Computed values

crystal, symmetry, case, method, remark, result
a-InGaZnO4 cooled at a rate of 270 × 10¹² K/s, -, "Ga atom (bonded to 4 O; 3.98 Å from the defect) at interstitial H (charge -1; as H on metal; nearest metals Ga at 1.7 Å, Zn at 1.8 Å, Zn at 2.6 Å, In at 3.0 Å and Ga at 3.1 Å)", DFT-r2SCAN, such values missed their lab check; a learned potential made the glass; usually not the lowest form at this charge, NQCC C_Q for Ga-71 34.5 MHz; quadrupolar asymmetry parameter ηQ 0.23
"methylated amorphous SiO2 (a model of SiOCH), with 2.8 Si-CH3 and 1.4 OH per nm²", -, "reaction O-H* + Hf(MeCp)2Me(OMe) → O-Hf(MeCp)2(OMe)* + CH4 (Hf(MeCp)2Me(OMe) = methoxo(methyl)bis(methylcyclopentadienyl)hafnium), 1.45 nm² cell, gas at 10 Pa", transition-state theory on HSE06-D3(BJ)//r2SCAN+rVV10, r2SCAN+rVV10 missed its lab check on sticking probabilities; one patch of a glass that a learned potential made; the slab may have a lower form; with estimated vibrations, "log10 of the surface reaction rate constant relative to the adsorbed state, k in s⁻¹, T = 250 °C 5.5"
aqueous-phase Si–N bond cleavage by H2O in the silicon nitride model cluster SiF3-NH2, -, "microsolvated by 3 additional waters, in pure water, associative channel", LC-ωPBE-D3(BJ)/SMD//B3LYP-D4, "this method missed its lab check; no saddle was found, so a constrained structure stands in for it", activation free energy from the separated reactants to the first transition state (Si–O bond formation) at 25 °C 22.5 kJ mol⁻¹
amorphous ternary oxide containing gallium and zinc in a mole ratio of 5 to 1, -, "O atom (bonded to 3 Ga at 1.86 to 1.87 Å), pristine structure from quench run 1", LAK on r2SCAN geometries, such values missed their lab check; a learned potential made the glass, C_Q (e²qQ/h) of ¹⁷O 5.51 MHz
bare Mo(110), -, "ordered monolayer of the phosphonic acid C12H27O3P (R-PO(OH)2 → RPO3* + H2, R = dodecyl), 3.58 molecules per nm², 1 per cell", optB88-vdW on rev-vdW-DF2 geometries, not checked against measurements, reaction energy per molecule relative to the uncoated surface and gas-phase molecules (negative = favorable) -4.77 eV
titanium carbide, Fm-3m, "Zn in solid solution, chemical-potential range limited by precipitation of the pure elements or by vacancies forming spontaneously, without other compounds as competing phases", PBEsol on r2SCAN geometries, not checked against measurements, "activation energy for interstitial diffusion at equilibrium under Ti-rich conditions, referenced to the most stable site 5.98 eV; activation energy for interstitial diffusion at equilibrium under C-rich conditions, referenced to the most stable site 5.32 eV"
isolated slab of 4 cation layers cleaved from bulk rutile GeO2 (P42/mnm) along the (110) plane, -, "in-plane cell optimized, areas taken as A0 (as cut), no surface passivation", r2SCAN+rVV10, not checked against measurements, "layer-averaged cation Bader charge (cation layer 1 from the surface, mean of top and bottom) 2.52 e; layer-averaged cation Bader charge (cation layer 2 from the surface, mean of top and bottom) 2.59 e"
Al dissolved interstitially in a-SiCN:H with 39% H, -, "q = +2 e, Fermi level in mid-gap, arithmetic mean over the global-minimum sites of the cells", DFT-r2SCAN, not checked against measurements; the glass is a bond-switching model; charge or spin leaves the guest in some cells; the glass settled further in some cells, solution energy relative to bulk Al 2.88 eV; E_sol vs. isolated Al atom -0.71 eV
an extra Ru atom in amorphous Ta2O5, -, "charge -1, Fermi level at mid-gap, mean over cells' lowest sites", PBEsol on r2SCAN geometries, not checked against measurements; a learned potential made the glass; charge or spin leaves the guest in some cells; this method may prefer other sites, solution energy relative to bulk Ru 4.28 eV; E_sol vs. isolated Ru atom -3.48 eV
reaction RuOF4(g) + 2 CH3CH2OH(g) → Ru(s) + 2 CH3CHO(g) + 1/2 O2(g) + 4 HF(g), -, -, optB88-vdW//rev-vdW-DF2, "this method missed its lab check, putting depositions too far uphill", reaction energy from total electronic energies -0.30 eV; reaction free energy at 200 °C with each gas at 1 bar -2.97 eV; reaction free energy at 300 °C with each gas at 1 bar -3.47 eV; reaction free energy at 400 °C with each gas at 1 bar -3.97 eV
gaseous GeCpMe3, -, name: (cyclopentadienyl)trimethylgermane, binary-encounter-Bethe (BEB) theory on Hartree-Fock orbitals with an ωB97M-V threshold, not checked against measurements, electron-impact total ionization cross section (TICS) at 70 eV 23.2 Å²; electron-impact total ionization cross section (TICS) at 100 eV 22.3 Å²; electron-impact total ionization cross section (TICS) at 200 eV 17.4 Å²; electron-impact total ionization cross section (TICS) at 500 eV 10.1 Å²; electron-impact total ionization cross section (TICS) at 1000 eV 6.08 Å²
HCl/InP(110) (0.7 molecules nm⁻² adsorbed on the clean surface), -, "reaction HCl(g) → HCl(surface, split or whole), 1.47 nm² surface cell", rev-vdW-DF2//r2SCAN+rVV10, r2SCAN+rVV10 missed its lab check on metals, mean reaction energy between zero coverage and this coverage -1.36 eV